{"compound": "K2PdC2", "space_group": "P-3m1, #164", "method": "r2SCAN meta-GGA", "density ρ [g/cm³]": 2.91, "signed distance to the hull of all other phases (positive above) [meV atom⁻¹]": -44, "E_coh per atom [eV atom⁻¹]": 4.27}
{"compound": "manganese fluorosilicate", "space_group": "P-31c, #163", "method": "r2SCAN+U", "density ρ [g/cm³]": 3.60}